1. orthorhombic HfNb2Ga4 [Immm]: hybrid DFT (HSE06) atomic volume 16.8 A^3/atom
2. orthorhombic strontium indate [Ama2], -0.75% biaxial strain in the (001) plane: DFT (PBEsol) harmonic mean of the directional hole effective masses 1.126 mₑ, strain energy per atom 0.820 meV/atom, mean biaxial stress (tension positive) -0.863 GPa
3. trigonal Sr2IrPtO6 [P-3m1]: MS-PBEl electronic density of states near the Fermi level (within about 0.2 eV) 0.724 states/eV per atom
4. ScMn2Al5 [I4/mmm], +0.8% biaxial strain in the (001) plane: DFT (r2SCAN) atomic volume 15.6 A^3/atom